Within r2SCAN, EuAlB3O7 (Cmme) is found to have a site-projected magnetic moment of Eu of 6.79 Bohr magnetons.